Crystal	Symmetry	Case	Method	Remark	Result
ceria (CeO2)	-	Rh_Ce	HSE06	-	d_min(Rh–O), q = -2 1.96 Å; Rh displacement from the ideal lattice site, charge state -2 1.18 Å; d_min(Rh–O), q = -3 2.02 Å; Rh displacement from the ideal lattice site, charge state -3 1.36 Å
rhombohedral Pb2ZrTiO6	R3m, rhombohedral	Rh_Pb, Wyckoff 3a site, 9-fold coordinated by O, mean neighbour distance 2.77 Å	HSE06	-	d_min(Rh–O), q = +4 1.86 Å; Rh displacement from the ideal lattice site, charge state +4 1.64 Å; d_min(Rh–O), q = +3 1.83 Å; Rh displacement from the ideal lattice site, charge state +3 1.91 Å; d_min(Rh–O), q = +2 1.90 Å; Rh displacement from the ideal lattice site, charge state +2 1.21 Å
YAG (Y3Al5O12)	Ia-3d, cubic	Rh_Al, Wyckoff 16a site, 6-fold coordinated by O, mean neighbour distance 1.92 Å	HSE06	-	d_min(Rh–O), q = +2 1.94 Å; Rh displacement from the ideal lattice site, charge state +2 0.00 Å; d_min(Rh–O), q = +1 1.96 Å; Rh displacement from the ideal lattice site, charge state +1 0.00 Å; d_min(Rh–O), q = 0 2.03 Å; Rh displacement from the ideal lattice site, charge state 0 0.00 Å
ordered Hf0.5Zr0.5O2	P-1, triclinic	Rh_Hf, alloy with an ordered atomic arrangement	HSE06	this charge state isn't settled	d_min(Rh–O), q = -1 1.96 Å; Rh displacement from the ideal lattice site, charge state -1 0.31 Å; d_min(Rh–O), q = -2 2.00 Å; Rh displacement from the ideal lattice site, charge state -2 0.32 Å; d_min(Rh–O), q = -3 1.99 Å; Rh displacement from the ideal lattice site, charge state -3 0.89 Å
rhombohedral BaTiO3	R3m, rhombohedral	Rh_Ba	r²SCAN	-	d_min(Rh–O), q = +2 1.92 Å; Rh displacement from the ideal lattice site, charge state +2 0.98 Å; d_min(Rh–O), q = +1 1.93 Å; Rh displacement from the ideal lattice site, charge state +1 0.98 Å; d_min(Rh–O), q = 0 2.00 Å; Rh displacement from the ideal lattice site, charge state 0 1.39 Å